Simulation summary

Within DFT-LDA, As substituting for Se (As_Se) (site 1 of 4) in Ga2Se2S [P1] (8.33% As) (remark: doubtful) is found to have a net spin moment of the cell of 0.000 μB and a largest spin moment on one atom of 0.000 μB.

The (11-20) face of RbO3Br [R3m] (6.1 Å film) was studied in DFT (PBEsol), where its electron affinity equals 2.20 eV.